DFT results

formula; space group; case; functional; remark; mean electron mass [m_e]; measured
Al2PSb; R3m; -; PBE; -; 0.15; -
AlGa2O6Sc; R3, rhombohedral; +1.2% shear deformation between [11-20] and [1-100]; PBE; -; 0.36; -
MoSSe7W3; P3m1, trigonal; -; rev-vdW-DF2; -; 0.53; -
Pb4SSe3; Pmmm, orthorhombic; -; PBE; doubtful; 0.15; -
Br3Cs2I3Nb2; Amm2, orthorhombic; -; PBEsol; -; 1.47; -
LuO8Ta2Y; C2, monoclinic; (001) biaxial strain, ε_∥ = +2.4%, ε_⊥ = 0; PBE; doubtful; 1.53; -
antifluorite lithium sulfide; -; -; PBE+D4; -; 0.40; -
C5Si4Sn; R3m, rhombohedral; (0001) biaxial strain, ε_∥ = +1%, ε_⊥ = 0; PBE+D3; -; 0.37; -
AsISrZn; Pmm2, orthorhombic; -; PBE+D3(BJ); -; 0.21; -
Y2O2Te (yttrium oxytelluride); I4/mmm, tetragonal; (001) in-plane biaxial strain of +2%; r²SCAN; -; 1.51; -
S6Sn2Zr; C2/m, monoclinic; (001) biaxial strain, ε_∥ = -2.25%, ε_⊥ = 0; PBEsol; -; 0.65; -
Pb4Se5Sn; I4/mmm, tetragonal; (001) biaxial strain, ε_∥ = +2%, ε_⊥ = 0; PBE; doubtful: the gap is so narrow that the bands may be inverted; 0.13; -
Zr3SiO8; P-43m; -; r²SCAN; -; 3.12; -
NaLiGa2Se4; C2221; +0.5% uniaxial strain along [010]; PBEsol; -; 0.25; -
SnO2; P42/nmc; -; PBE; -; 0.13; SnO2 (P42/mnm): electron mass 0.3 m_e (density-of-states)
BiF9Sc2; Cmmm, orthorhombic; -; PBE; doubtful; 0.62; -